Calculated properties

[RPBE//rev-vdW-DF2] orthorhombic Ta3Br7 in #64 (remark: not checked against measurements): formation energy from the elements (from solid Ta and Br₂ gas) = -0.8 eV per atom